Simulation summary

At the r²SCAN+rVV10 level, Pt on the Ni site (PtNi) in YNi₄Zn₈ (No. 12) (1 in every 8 substituted) shows a substitution energy E_sub of -0.86 eV.